| Crystal | Symmetry | System | Theory | Calculated band-gap energy [eV] | experiment |
|---|---|---|---|---|---|
| GaInSc2O6 | P-3m1 | at a pressure of 1.5 GPa | DD-r²SCANH | 4.8 | - |
| AgCoSc2 | P4/mmm | at a pressure of 3 GPa | DFT-HSE06 | 0.0 | - |
| InPO4 | I4_1/amd | - | DFT (LDA) | 3.1 | InPO4 (orthorhombic, Cmcm): band gap = 4.5 eV |
| Y2TeSe | P4mm | on the lattice of In2TeSe | DFT-PBEsol | 0.0 | - |